Within HSE06, a (010)-oriented surface of ZnCaBa [C2/m, no. 12] (8.8 Å film) (remark: doubtful: it includes the strain energy of another functional's geometry) is found to have a γ_surf of 0.41 J/m².

Within r²SCAN, a (010)-oriented surface of Ga2InSb3 [C222_1, no. 20] (9.4 Å film) (remark: doubtful: it includes the strain energy of another functional's geometry) is found to have a γ_surf of 0.27 J/m².

Within HSE06, a (10-10)-oriented surface of V2Nb [P6_3/mmc, no. 194] (8.7 Å film) (remark: doubtful: it includes the strain energy of another functional's geometry) is found to have a γ_surf of 2.83 J/m².

Within r²SCAN+rVV10, a (100)-oriented surface of CuPd2Zr [Pmmn, no. 59] (9.1 Å film) is found to have a γ_surf of 1.97 J/m².

A (11-20)-oriented surface of Zn4Au3Rh2 [P-3m1, no. 164] (8.6 Å film) was studied in PET-OMat-S (machine-learned potential), where its γ_surf equals 1.09 J/m².

A (110)-oriented surface of InMnTi2 [P4/mmm, no. 123] (8.5 Å film) was studied in r²SCAN-L (remark: doubtful: it includes the strain energy of another functional's geometry), where its γ_surf equals 1.67 J/m².

A (100)-oriented surface of ZnTl2F4 [I4/mmm, no. 139] (8.2 Å film) was studied in r²SCAN+SOC, where its γ_surf equals 0.28 J/m².

A (100)-oriented surface of CoZr3Si2 [Pnma, no. 62] (10.5 Å film) was studied in GGA-PBEsol, where its γ_surf equals 1.93 J/m².

The (001) surface of Mg6Pt5Ag [P2/m] (20.5 Å film) was studied in r²SCAN+D3(BJ), where its γ_surf equals 1.67 J/m².

Within optB88-vdW, the (100) surface of LiZnPO4 [I-4] (11.8 Å film) (remark: doubtful: it includes the strain energy of another functional's geometry) is found to have a γ_surf of 0.92 J/m².

A (11-20)-oriented surface of In2PtIrMg4 [P-6m2, no. 187] (11.5 Å film) was studied in HSE06 (remark: doubtful: it includes the strain energy of another functional's geometry), where its γ_surf equals 1.10 J/m².

A (001)-oriented surface of Y2Mg [Cmcm, no. 63] (8.1 Å film) was studied in HSE06 (remark: doubtful: it includes the strain energy of another functional's geometry), where its γ_surf equals 1.02 J/m².